Simulation summary

Formula  Space group  Functional  Volume per atom [Å3/atom]
SnMg2S3  P3m1  HSE06  26